## hexagonal Ca2YGa6(10-10) surface (P6/mmm, No. 191), film 12.7 angstroms in thickness
DFT-HSE06 results
work function: 4.16 eV

## monoclinic Nb3Mo2CrN6 (C2/m, No. 12)
DFT-HSE06 results
remark: not the ground state; doubtful
theoretical band-gap energy: 0.00 eV